First-principles data

According to scalar-relativistic ωB97M-V, the titanium–cesium neutral-atom pair in isolation (lowest-energy electronic solution found, vs. two non-interacting atoms) (remark: not checked against measurements) has an interatomic potential at 1.3 Å of 58.06 eV, an interatomic potential at 1.4 Å of 40.69 eV, an interatomic potential at 1.5 Å of 28.31 eV, an interatomic potential at 1.6 Å of 19.62 eV, an interatomic potential at 1.8 Å of 9.352 eV and an interatomic potential at 2 Å of 4.354 eV. At the r2SCAN on r2SCAN+rVV10 geometries level, a C atom (in C12H29N3Ta; bonded to N and 3 C) of reacted Ta(NtBu)(NEt2)3 (split into C12H29N3Ta (on Si and Ti) and C4H10N (on Si and Ti)) on bare C54-TiSi2(001) (coverage 0.64 per nm²) (remark: the thin slab distorts; the surface is metastable, as it has a lower form; other products may be lower) shows an atoms-in-molecules (AIM) charge on C in the ground state of 0.50 e, a final-state Bader charge of C, including the core-hole charge of -0.63 e and a number of electrons gained by the adsorbate on core-hole formation from Bader analysis, which overestimates the charge transfer of 0.60.